1. Hg4BeSe5 (space group I-4, no. 82): HSE calculated band gap 0.62 eV
2. double perovskite Sr2NiUO6: HSEsol calculated band gap 3.26 eV
3. NiIr3O6 (space group P2/m, no. 10): r²SCAN calculated band gap 0.00 eV
4. thortveitite-type In2Ge2O7 (space group C2/m, no. 12): HSE calculated band gap 3.92 eV; vs expt.: band gap 4.43 eV